{"formula": "Sc4Se3STe2", "sg": "C2", "xc": "HSE06", "computed electronic band gap [eV]": 1.46}
{"formula": "Zn5GaSn", "sg": "P4/mmm", "xc": "HSE06", "lowest zone-centre optic mode frequency (negative when imaginary) [1/cm]": 35.68}